Simulation summary

- NaSnAs (Pca21, No. 29): r2SCAN volumetric mass density 4.62 g/cm^3, energy above the convex hull of competing phases 84 meV/atom, crystal binding energy relative to isolated atoms 2.74 eV/atom
- AuGaPo2 (I-42d, No. 122): r²SCAN+rVV10 volumetric mass density 8.65 g/cm^3, energy above the convex hull of competing phases 111 meV/atom, crystal binding energy relative to isolated atoms 2.96 eV/atom, DOS at the Fermi level 0.02 per eV per atom
- BaAlGe (P-6m2, No. 187): rev-vdW-DF2 volumetric mass density 4.67 g/cm^3, DOS at the Fermi level 0.54 per eV per atom
- Ti(SeO3)2 (P3, No. 143): r²SCAN+rVV10 volumetric mass density 4.21 g/cm^3, energy above the convex hull of competing phases 34 meV/atom, crystal binding energy relative to isolated atoms 4.69 eV/atom
- RbSbP2Se6 (P21, No. 4): r2SCAN volumetric mass density 4.11 g/cm^3, energy above the convex hull of competing phases -27 meV/atom, crystal binding energy relative to isolated atoms 2.98 eV/atom
- ZrRu3C (Pm-3m): r2SCAN volumetric mass density 9.98 g/cm^3, energy above the convex hull of competing phases 25 meV/atom, DOS at the Fermi level 0.28 per eV per atom
- Ba2ZnS3 (Pnma, No. 62): r2SCAN volumetric mass density 4.49 g/cm^3, energy above the convex hull of competing phases -16 meV/atom, crystal binding energy relative to isolated atoms 4.36 eV/atom; vs expt.: density 4.5 g/cm³ (orthorhombic, experimental)
- LuRhIr2B2 (Cmmm): r²SCAN+rVV10 volumetric mass density 14.60 g/cm^3, energy above the convex hull of competing phases 5 meV/atom, crystal binding energy relative to isolated atoms 7.11 eV/atom, DOS at the Fermi level 0.31 per eV per atom
- NaSbP2S6 (P21, No. 4): r2SCAN volumetric mass density 2.79 g/cm^3, energy above the convex hull of competing phases 5 meV/atom, crystal binding energy relative to isolated atoms 3.33 eV/atom
- Zn2Se4O9 (C2): r²SCAN+rVV10 volumetric mass density 4.86 g/cm^3, crystal binding energy relative to isolated atoms 3.67 eV/atom
- PbBrCl (P4/nmm, No. 129): r²SCAN+rVV10 volumetric mass density 6.51 g/cm^3, energy above the convex hull of competing phases 43 meV/atom, crystal binding energy relative to isolated atoms 3.20 eV/atom
- NaPtGe3 (I4mm, No. 107): r2SCAN volumetric mass density 7.29 g/cm^3, energy above the convex hull of competing phases 54 meV/atom, crystal binding energy relative to isolated atoms 3.95 eV/atom, DOS at the Fermi level 0.37 per eV per atom
- Cs2TeS2 (Cmc21, No. 36): r²SCAN+rVV10 volumetric mass density 4.27 g/cm^3, energy above the convex hull of competing phases -38 meV/atom, crystal binding energy relative to isolated atoms 3.09 eV/atom
- ZnAs2 (I4122, No. 98): r2SCAN volumetric mass density 5.55 g/cm^3, energy above the convex hull of competing phases 82 meV/atom, crystal binding energy relative to isolated atoms 2.55 eV/atom; vs expt.: ZnAs2 (monoclinic, P21/c): density 4.94 g/cm³
- PbPtO3 (Fd-3m, No. 227): r2SCAN volumetric mass density 10.86 g/cm^3, energy above the convex hull of competing phases 92 meV/atom, crystal binding energy relative to isolated atoms 4.23 eV/atom, DOS at the Fermi level 0.50 per eV per atom
- LiSnN (R-3m): r²SCAN+rVV10 volumetric mass density 5.18 g/cm^3, energy above the convex hull of competing phases 114 meV/atom, crystal binding energy relative to isolated atoms 3.54 eV/atom